Simulation summary

With PBE+D3(BJ), we obtain for monoclinic Bi3SbTe6 [Pm] a ΔEf of -0.19 eV per atom.
With DFT-PBEsol, we obtain for the (11-20) surface of rhombohedral B2NP [R3m] (5.8 Å thin film) an ionisation energy of 5.40 eV.
Calculations on a two-dimensional crystal of trigonal HfTe2 [P-3m1] (1 monolayer) with DFT (LDA) yield a cleavage energy Ecl of 0.36 J m⁻².
Calculations on neutral Ga_Pd in hexagonal Ga3Pd2La [P6/mmm] (36-atom simulation cell) with DFT-PBEsol yield an electronic DOS in a window of about ±0.4 eV centered on the Fermi energy of 0.380 states/eV per atom.
Calculations on Cr3Si-type Nb3Sb with PW91 yield an electronic DOS in a window of about ±0.4 eV centered on the Fermi energy of 0.614 states/eV per atom.
With LDA (VWN), we obtain for L10 PtPd [P4/mmm] (remark: doubtful: it includes the strain energy of another functional's geometry) an enthalpy of mixing ΔH_mix with respect to pure Fm-3m platinum and Fm-3m palladium of -36.17 meV per atom.
When OsS2 (cubic, Pa-3) is measured, the density is 9.47 g/cm³. With DFT-r2SCAN, we obtain for orthorhombic OsS2 [Pnnm] an a of 4.559 Å, a length of lattice vector b of 5.659 Å, a c-axis lattice parameter of 3.624 Å, a ρ of 9.034 g/cc, a mean NN distance of 2.325 Å and a shortest interatomic distance d_min of 2.318 Å.
With DFT-r2SCAN, we obtain for the (11-20) surface of delta-WN [P-6m2] (10.0 Å film) an electronic DOS in a window of about ±0.2 eV centered on the Fermi energy of 0.415 states/eV per atom.
With vdW-DF-C09, we obtain for a two-dimensional crystal of monoclinic ZrHf2S3Se3 [Cm] (3L) (remark: doubtful) a conduction band minimum below the vacuum level of 5.20 eV.
Calculations on the (010) surface of orthorhombic WSiGe [Cmmm] (15.9 Å thin film) with DFT-PBE yield an electronic DOS in a window of about ±0.2 eV centered on the Fermi energy of 0.358 states/eV per atom.
With DFT-PBEsol, we obtain for InScAl2O6 [Cm] an atomic volume of 11.5 Å³/atom.
With HSE06@PBE, we obtain for a sheet of BeCl2 [P-3m1] (4 layers) a calculated bandgap of 7.22 eV.